1. diamond cubic Si, substitutional Bi atom complexed with a substitutional Se atom, charge +1, atom: Se with 3 Si at 2.41 Å and 1 Bi at 3.21 Å, part of the defect: HSE06 ΔSCF on r2SCAN geometries (remark: such values missed their lab check, which had only other elements; one k-point can split like atoms by about 0.3 eV; less sure, as charge may have moved towards the hole) Se 3d core-level binding energy shift relative to substitutional Se on the Si site in charge state 0 0.15 eV
2. amorphous Ga-Zn oxide (Ga:Zn = 1:2), O atom (bonded to 4 Zn at 1.90 to 1.98 Å), defect-free, quenched sample 7: r2SCAN with semicore states (remark: such values missed their lab check; a learned potential made the glass) oxygen-17 quadrupolar coupling C_Q 1.87 MHz
3. hydrogen interstitial (H_i) in amorphous In-Mg oxide with In:Mg = 5:1, N = 145 atoms, sample 5: r²SCAN (remark: a learned potential made the glass; not checked against measurements; the RPA puts such levels lower in energy; the trap may ionise in a larger cell) defect level +1/-1 below EC (positive = below the CBM), with each charge state at its minimum-energy site -1.13 eV
4. clean (001) surface of Si0.75Ge0.25, 2×1-reconstructed, band of the wag of PH2 bonded to Si (one mode per cell) at the reacting site after the step PH3(g) → PH2* + H* (at the two atoms of one dimer (bare Si and bare Si)), 2.4 nm² supercell: r2SCAN+rVV10 (remark: not checked against measurements; the product may have lower forms) integrated IR absorption intensity per cell, polarised along the surface normal 1.3 km/mol